Simulation summary

We ran r²SCAN+rVV10 on Cl adatom on free-standing monolayer InSe (remark: the same atoms are lower as another defect; such values missed their lab check) and found that its transition level above valence band (0/-1) is 1.32 eV, its transition level below conduction band (0/-1) is 0.75 eV and its transition level relative to the vacuum level (0/-1) is -4.95 eV.

When O-vacancy defect near the interface of an amorphous ZrO₂ film on amorphous Al₂O₃ (z = 1.8 Å into a-ZrO₂ (z = 0 at interface 1), bonding neighbors: 4 Zr) is calculated with r2SCAN meta-GGA (remark: one site in one model; shallow levels aren't counted; a lower structure may be missing), the stable charge with the Fermi level at the VBM of amorphous ZrO2 is 2 e and the stable charge with the Fermi level at the CBM of amorphous ZrO2 is 0.00 e.

We ran transition-state theory on r²SCAN+rVV10 on the reaction Ru(tmm)(CO)3 → C7H5O3Ru* + H* (by C-H scission; Ru(tmm)(CO)3 = tricarbonyl(trimethylenemethane)ruthenium) at a full inhibitor layer of trimethoxy(propyl)silane (bound by Si(nPr)(OMe)3 → SiC6H15O3* + ½ H2; 1.8 per nm²) on clean (111) facet of Pt (A = 1.67 nm², P = 10 Pa) (remark: not checked against measurements; an unconfirmed saddle; assumes that the H is carried off; with estimated vibrations) and found that its log10 of the net rate per site in s⁻¹, ignoring competing reactions (150 °C) is -13.6, its log10 of the net rate per site in s⁻¹, ignoring competing reactions (250 °C) is -11.4 and its log10 of the net rate per site in s⁻¹, ignoring competing reactions (350 °C) is -9.8.

We ran PBEsol ΔSCF on r²SCAN+rVV10 geometries on a C atom (bonded to H and 2 C; one of 3 alike) of gaseous tris(acetylacetonato)indium (In(acac)3) (one molecule in free space) (remark: its lab check passed, but lacked some of these elements) and found that its core-level C 1s binding energy (from the vacuum level, calibrated to one measured line) is 289.51 eV and its core-level C 1s binding-energy shift (relative to C bonded to 4 H in gaseous CH4) is -1.33 eV.

We ran r²SCAN+rVV10 on the reaction HfCl4 → HfCl3* + Cl* at a full inhibitor layer of pyridine (bound by pyridine → pyridine*; 2.5 per nm²) on clean (0001) facet of Ru (1.57 nm² surface unit cell) (remark: not checked against measurements; the inhibitors move aside, over an unknown barrier) and found that its transition-state energy (relative to the separated reactants) is -1.14 eV, its activation barrier (from the adsorbed state) is 0.28 eV, its shift of the transition-state energy by the inhibitor (inhibited less uninhibited surface, each at its best site) is 1.68 eV and its reaction energy (from the separated reactants to the adsorbed products) is -2.08 eV.

We ran LAK on r²SCAN geometries on an O atom (bonded to 3 Ga; 3.95 Å from the defect) at interstitial H (charge +1; as a hydroxyl; nearest metals Ga at 2.5 Å, Ga at 2.6 Å, Ga at 2.6 Å, Ga at 3.2 Å and Ga at 3.3 Å) in amorphous Ga₂O₃ (remark: such values missed their lab check; a learned potential made the glass) and found that its quadrupole coupling C_Q of ¹⁷O is 4.36 MHz.

We ran r2SCAN meta-GGA on a single Hf adatom on D022-Al₃Hf(112) with Al termination (outermost atoms shifted to the lowest-energy configuration found without enlarging the as-cut cell) (remark: not checked against measurements; its lowest form is Hf on Al's site plus Al adatom; uses lower magnetic states in which it wasn't relaxed) and found that its effective formation energy (against the bulk, stoichiometric crystal at 300 °C) is 1.57 eV.

When Li_Zn-Sn_Ga in indium gallium zinc oxide InGaZnO₄ (P2/m) (cation-ordered supercell, global-minimum configuration found per charge state) is calculated with HSE06 hybrid DFT (remark: the pair may not be bound; not checked against measurements), the relaxation volume (charge +2, Fermi level at the valence band top) is 13.4 Å³ and the relaxation volume (charge +2, Fermi level at the conduction band bottom) is 20.8 Å³.

We ran r²SCAN+rVV10 on a free-standing (101) film of 8 cation layers cut from polar orthorhombic (Pca21) Hf0.5Zr0.5O2 (polar axis c, Hf and Zr in alternate planes, with 2 H2O taken up on each face and 1 × (H⁺ taken off on the positive face and H⁺ added on the negative face) per 37 Å² cell) (remark: not checked against measurements) and found that its spacing between cation layers 1 and 2 (counted from the polarization's positive face) is 1.716 Å, its spacing between cation layers 2 and 3 (counted from the polarization's positive face) is 1.878 Å, its spacing between cation layers 3 and 4 (counted from the polarization's positive face) is 1.788 Å, its spacing between cation layers 4 and 5 (counted from the polarization's positive face) is 1.830 Å, its spacing between cation layers 5 and 6 (counted from the polarization's positive face) is 1.807 Å and its spacing between cation layers 6 and 7 (counted from the polarization's positive face) is 1.829 Å.

When TiO₂ with a rutile-type crystal structure ((100) film strained 50% of the way to the lattice of WO2, space group C2, the ideal rutile cell's axes, single domain at 0 K and fixed strain) is calculated with GGA-PBEsol (remark: the same calculation in r2SCAN+rVV10 missed its lab check; undoped rutile TiO2 comes out much too soft), the mean static permittivity is 207, the static permittivity normal to the film is 136, the static permittivity along a is 136, the static permittivity along b is 205 and the static permittivity along c is 280.

We ran r2SCAN meta-GGA on dissolved Ru in intermetallic NiAl (Pm3̄m) (rich limits from the elemental reference phases or the onset of spontaneous vacancy formation, neglecting secondary compound phases) (remark: this method missed its lab check; this route is in doubt) and found that its equilibrium activation energy of diffusion by Al vacancies, from its most stable site (Ni-rich) is 3.87 eV and its equilibrium activation energy of diffusion by Al vacancies, from its most stable site (Al-rich) is 7.04 eV.

We ran ωB97M-V//ωB97X-D3(BJ) on the gas-phase ligand exchange MoOF4 + SiH2Cl2 → MoH(O)F3 + SiHCl2F and found that its Eckart tunneling factor at the highest transition state (100 °C) is 1, its Eckart tunneling factor at the highest transition state (200 °C) is 1, its Eckart tunneling factor at the highest transition state (300 °C) is 1 and its Eckart tunneling factor at the highest transition state (400 °C) is 1.

We ran a collision-limit estimate on CCSD(T)//PBE0-D3(BJ) on the gas-phase reaction GeMe3Cl → GeMe3 + Cl (remark: not checked against measurements) and found that its log10 of an upper bound on the high-pressure rate constant in s⁻¹ (200 °C) is -30.8, its log10 of an upper bound on the high-pressure rate constant in s⁻¹ (300 °C) is -22.5 and its log10 of an upper bound on the high-pressure rate constant in s⁻¹ (400 °C) is -16.6.

We ran r²SCAN+rVV10 on the reaction Si-O + H2O → Si-OH + H-O of one molecule with one Si-O bond in normal-density amorphous SiO₂ generated by bond switching (single typical site: bond length 1.62 Å, Si under attack with 4 O neighbors, departing O with 2 Si neighbors and a bond angle of 157°) (remark: this method missed its lab check on reaction energies; the glass is a bond-switching model) and found that its free energy of reaction (each gas at 1 bar, 25 °C) is 1.08 eV, its free energy of reaction (each gas at 1 bar, 400 °C) is 1.71 eV and its free energy of reaction (each gas at 1 bar, 900 °C) is 2.52 eV.

We ran r²SCAN+rVV10 on the ligand transfer F* + Si(CH3)4 → CH3* + SiF(CH3)3, which hands CH3 to a top In atom (originally bonded to 6 F) on InF₃(011̄2) slab (surface unit cell of 1.17 nm²) and found that its zero-point correction to the activation barrier (from the adsorbed state) is -0.02 eV, its zero-point correction to the transition-state energy (relative to the separated reactants) is -0.01 eV, its zero-point correction to the adsorption energy before reaction is 0.01 eV and its zero-point correction to the reaction energy (from the separated reactants to the separated products) is -0.01 eV.

When the dissociation step c-CH(O)CHCHCHCH(ad) → c-C5H5(ad) + O(ad) on molybdenum (321) is calculated with optB88-vdW//rev-vdW-DF2 (remark: the same calculation in rev-vdW-DF2 missed its lab check), the activation barrier from the adsorbed reactant is 0.23 eV.